First-principles data

WC predicts that GeSc2Se2Te2 [Imm2, #44] has a formation energy of -1.0 eV per atom.

optB88-vdW gives ClCsHK [P4mm, #99] (-1.2% uniaxial strain along [001]) an atomic volume of 33 Å^3/atom.

DFT (PBEsol) predicts that MoTaW2 [P2/m, #10] (+1% uniaxial strain along [010]) has a cell length a of 2.747 Å, a cell length b of 4.532 Å, a c of 5.235 Å, a ρ of 16.70 g/cm³, a mean nearest-neighbour (NN) spacing of 2.727 Å and a shortest Mo–X distance (X in the first shell) of 2.728 Å.

DFT (PBEsol) gives AgS [I41/acd, #142] (remark: doubtful) a D(E) averaged from about 0.4 eV below to about 0.4 eV above E_F of 0.406 states/eV per atom.

HSEsol predicts that Ge3Si5 [Cmm2, #35] has a theoretical minimum direct band gap of 0.881 eV.

PBE+U gives SrCaV2O6 [Cmcm] a net magnetization of 0.0 Bohr magnetons per atom.

DFT (PBEsol) gives TiRh3 [Pm-3m] (on the lattice of TiPd3) a mean nearest-neighbour (NN) spacing of 2.736 Å and an average nearest-neighbor distance at the 12-coordinate Rh site of 2.736 Å.

DFT-LDA predicts that Bi2Ga2GeTe7 [P3m1, #156] (at 6 GPa) has an atomic volume of 25 Å^3/atom.

DFT (r2SCAN) gives HfN4TiZr2 [C2/m, #12] (+1% uniaxial strain along [001]) an atomic volume of 11 Å^3/atom.

DFT (PBEsol) predicts that SeZn (remark: doubtful) has a static dielectric constant κ of 10. In the lab, SeZn (F-43m) shows a static permittivity of 9.1 (cubic, 300 K).

rev-vdW-DF2 predicts that BSb [P-6m2] (remark: without LO-TO splitting) has a highest-frequency Γ mode without LO–TO splitting of 715 cm-1.

MACE-MPA-0+D3(BJ) (machine-learned potential) predicts that AlGaIn2O6 [R3, #146] (-1.5% uniaxial strain along [11-20]) has an atomic volume of 11 Å^3/atom.